Calculated properties

formula  symmetry  case  functional  remark  result
FeIr₂Pt  I4̄m2  -  PET-OMat-S (machine-learned potential)  -  ΔE_f -0.05 eV per atom
SnWO5  C2  Al substituting for Sn, 1 in 4  HSE06 hybrid DFT  -  calculated energy gap between occupied and unoccupied states 2.042 eV; net spin magnetization integrated over the cell 1 μB; largest on-site spin moment 0.745 μB
spinel zinc gallium oxide  -  -  DFT-LDA  -  calculated widest gap in the density of states around E_F 2.526 eV; calculated energy gap between occupied and unoccupied states 2.526 eV
RuCo₂Ni₃Al₆  P2/m  (100) surface, 6.0 Å film  HSE06 hybrid DFT  -  calculated E_g 0.00 eV
Pt₂B  Pnnm  (010) surface, 8.4 Å film  r2SCAN meta-GGA  -  calculated E_g 0.00 eV
Y₆PbGeC₂  Fm3̄m  -  PET-MAD-S 1.6 (machine-learned potential)  -  transverse sound velocity v_t of the polycrystalline aggregate 3.115 km/s; Θ_D (elastic) 360.5 K
BaMgBiH  P3m1  (112̄0) surface, 9.6 Å film  HISS  -  valence band maximum below the vacuum level 4.58 eV
Ni₇Sn  Fm3̄m  neutral nitrogen interstitial, 32-atom cell  r2SCAN meta-GGA  -  maximum host-atom displacement Δr_max 0.081 Å
Nb₄Mo₅  P3̄m1  neutral vacancy on the molybdenum sublattice (next to 1 Mo and 7 Nb), 36-atom cell, Nb-rich  PET-OMAD-S (machine-learned potential)  -  E_form 2.68 eV
NaSr₃Sb₂H  Immm  -  r2SCAN+SOC  -  calculated E_g 1.18 eV
Mg₂Cd₃S₄Te  R3m  (112̄0) surface, 6.3 Å film  HISS  -  conduction band minimum below the vacuum level 3.41 eV
Ga7As2Sb5  Cm  Sn substituting for Sb (site 5 of 5), 1 in 15  r2SCAN meta-GGA  -  energy of substitution 0.83 eV
PdAl  -  (110) film, about 10 Å thick  r2SCAN meta-GGA  -  DOS near E_F (about ±0.2 eV) 0.410 states/eV per atom
NaCNS  Pnma  (010) surface, 10.0 Å film  HSE12s  doubtful: it includes the strain energy of another functional's geometry  surface energy per unit area 0.14 J m-2
GeAs₂Te₄  R3̄m  atomically thin sheet, 2 layers  HISS  -  electron effective mass m* 0.06 m_e
WTiSiC₃  P3m1  germanium at the carbon position (next to 1 Ti and 3 W), 1 in 12  DFT (PBEsol)  -  DOS near E_F (about ±0.4 eV) 0.344 states/eV per atom
MgSc2Ir  Fm-3m  -  DFT (PBEsol)  -  DOS near E_F (about ±0.2 eV) 0.804 states/eV per atom; average Fermi velocity 2.916 10⁵ m/s
2H-SnS2  P-3m1  sheet, 2 layers  rev-vdW-DF2  -  energy of cleavage 0.29 J m-2
InAu2Sb  P-6m2  neutral In-on-Sb antisite, 32-atom cell  HSE06 hybrid DFT  -  DOS near E_F (about ±0.4 eV) 0.255 states/eV per atom
CuAlTe2  I-42d  Ti substituting for Cu, 1 in 8  DFT (PBEsol)  -  energy of substitution 1.45 eV
TiSiC2  Pmc21  (010) surface, 11.9 Å film  WC  -  calculated E_g^dir 0.387 eV
Pd₂AuSn₄  C2/m  (110) surface, 7.5 Å film  r2SCAN meta-GGA  -  calculated E_g 0.00 eV
D019 Ti₃In  P6₃/mmc  -  vdW-DF3-opt1  -  DOS near E_F (about ±0.4 eV) 1.290 states/eV per atom
Y₃Ag₂Al  P4/mmm  (110) surface, 5.0 Å film  SOGGA  doubtful: it includes the strain energy of another functional's geometry  surface energy per unit area 1.23 J m-2